Calculated properties

Q: What does band alignment in G0W0 (on r2SCAN's bands) give for a (0 1 0) slab of LiInF4 (Pbcn, No. 60) (against: InP)?
A: The IP (G0W0) is 12.11 eV, the electron affinity from one-shot GW is 3.21 eV, the E_CBM − E_CBM(InP) at the G₀W₀ level is 1.33 eV, the hole barrier height Φ_h from InP (G0W0) is 6.13 eV and the lower of the electron and hole barriers from InP (G0W0) is 1.33 eV.

Q: What does band alignment in G0W0 (on r2SCAN's bands) give for a (1 0 0) slab of Sn2TeO7 (C2221, No. 20)?
A: The IP (G0W0) is 11.65 eV and the G0W0 electron affinity of the most stable surface is 8.78 eV.

Task: estimate the band alignment in G0W0 (on r2SCAN's bands) result for a (0001) slab of YOF (P-3m1, No. 164).
Answer: IP (G0W0) 8.19 eV and G0W0 electron affinity of the most stable surface 0.79 eV

Q: What does band alignment in G0W0 (on r2SCAN's bands) give for a (0001) slab of GaAlS3 (P-3m1, No. 164)?
A: The IP (G0W0) is 8.60 eV and the electron affinity from one-shot GW is 5.24 eV.

Task: estimate the band alignment in G0W0 (on r2SCAN's bands) result for a (1 1 1) slab of vacancy-ordered double perovskite Cs2SnCl6.
Answer: IP (G0W0) 8.88 eV and G0W0 electron affinity of the most stable surface 3.42 eV